Calculated properties

Zn on Si's site near the interface of pseudomorphic Si0.75Ge0.25 on Si(001) (2.0 Å into the Si0.75Ge0.25 from interface 1, at a site bonded to 4 Si) was studied in HISS (remark: one site in one model; shallow levels aren't counted), where its equilibrium charge state with E_F = E_VBM of Si0.75Ge0.25 equals 0.00 e and its stable charge state at the CBM of Si0.75Ge0.25 equals -2 e. Within r2SCAN meta-GGA, S on Si's site with added H near the interface of SiO2 on Si0.75Ge0.25(001) strained to Si (d_int = 3.9 Å (in Si0.75Ge0.25, from interface #1)) (remark: one site in one model; shallow levels aren't counted) is found to have an equilibrium charge state with E_F = E_VBM of Si0.75Ge0.25 of 1 e and a stable charge state at the CBM of Si0.75Ge0.25 of 0.00 e.